Q: What does PBEsol ΔSCF on r²SCAN+rVV10 geometries give for an Al atom (bonded to 2 C and Cl, and to 3 O of the surface) of intact adsorbed AlMe2Cl on bare α-Al2O3(0001) (coverage 0.73 per nm²) (remark: its lab check passed, but had no case like this)?
A: The Al 2p3/2 binding energy shift relative to the substrate peak is 1.33 eV.